Compound  Symmetry  Theory  Result
theta-alumina  -  r2SCAN meta-GGA  magnetic moment 0.00 μB/atom
CaRhH3  #221  r2SCAN meta-GGA  shear modulus 54 GPa; Young's modulus 140 GPa
Be2PN3  #36  derived from diffusion Monte Carlo on cohesion (with LDA's fixed nodes) and from the RPA on formation and cohesion (on r2SCAN's orbitals)  shortfall of the RPA's cohesive energy 0.14 eV per atom
Ti3PtN  #167  the RPA on formation and cohesion (on r2SCAN's orbitals)  cohesive energy by the RPA 6.07 eV per atom